CdSc₂S₄ in P4̄2m was studied in r²SCAN, where its average electron effective mass equals 0.43 m_e.
Li₂CS₃ in P2₁/m was studied in rVV10, where its average electron effective mass equals 1.08 m_e.
NaAg2TiF7 in Cm was studied in GGA-PBEsol, where its average electron effective mass equals 0.83 m_e.
Mg₄CdTe₅ in R3m was studied in r²SCAN, where its average electron effective mass equals 0.18 m_e.
Ga3B4P7 in I-4m2 was studied in r²SCAN, where its average electron effective mass equals 0.35 m_e.
Sr₂Li₂MgO₂Se₂ in I4/mmm was studied in r²SCAN, where its average electron effective mass equals 0.43 m_e.
Ga₂BP₃ in P3m1 was studied in GGA-PBEsol, where its average electron effective mass equals 0.38 m_e.
Within rev-vdW-DF2, CaAg₂SiS₃Se in P1 is found to have an average electron effective mass of 0.24 m_e.
Within AK13, Ca₂ScNbO₆ in Fm3̄m is found to have an average electron effective mass of 0.73 m_e.
Within r²SCAN, MgHgO₂ in R3̄m (remark: doubtful) is found to have an average electron effective mass of 0.48 m_e.
BaCa₂F₆ in Immm was studied in OFR2, where its average electron effective mass equals 0.54 m_e.
Within TASK, CsNa₂Sc₃Se₆ in Cm (remark: doubtful) is found to have an average electron effective mass of 0.95 m_e.
Ag2ZnSiO4 in I-4 was studied in MGGAC, where its average electron effective mass equals 0.34 m_e.
MgTiRhGa in F4̄3m was studied in GLLB-SC, where its average electron effective mass equals 1.10 m_e.
SrPbMg₂O₂S₂ in P3m1 was studied in r2SCAN+rVV10, where its average electron effective mass equals 0.40 m_e.
Al₃GaPAsSb₂ in Amm2 was studied in TM, where its average electron effective mass equals 0.13 m_e.